Computed values

* amorphous InGaZnO_x (In/Ga/Zn molar ratio 5/1/6), O atom (bonded to 1 In, 1 Ga and 1 Zn; 2.74 Å from the defect) at an O vacancy holding one H (charge -1; as H on metal; the missing O was bonded to 4 Zn; nearest metals Zn at 1.8 Å, Zn at 1.9 Å, Zn at 2.1 Å, Zn at 2.1 Å and Ga at 3.5 Å): LAK on r2SCAN geometries (remark: such values missed their lab check; a learned potential made the glass; it may ionize in a larger cell; metals trap two of the electrons, and in HSE06 such forms are almost never as stable as charge +1) quadrupole coupling C_Q of ¹⁷O 3.83 MHz
* ferroelectric orthorhombic HfO$_2$, nitrogen–fluorine defect pair (N$_\text{O}$–F$_\text{O}$), charge +1, spin 1/2, on the O site with 3 Hf at a mean 2.10 Å and the O site with 3 Hf at a mean 2.10 Å, about C1 symmetry, nucleus: O with 3 Hf at 2.03 to 2.15 Å, 2.81 Å from the atom with the most spin: HSE06 (remark: the electron may be partly the host's own) net p spin on the atom (in its PAW sphere) 0.019 electrons